First-principles data

Task: estimate the r2SCAN+rVV10 result for a surface Si atom (bonded to H and 2 Si, and to O of the adsorbate; 1.6 Å below the adsorbate-free surface's top heavy atom) beside reacted H2O2 (split into H2O (with no bond to the surface) and O (on Si)) on NH₂/H-terminated Si(100)-(2×1) (one of each per dimer, all NH₂ on the same side of the dimer row) (θ = 0.85 nm⁻²) (remark: other products may be lower).
Answer: bond length Si-H 1.50 Å, bond length Si-Si 2.35 Å and bond length Si-O (to the adsorbate) 1.66 Å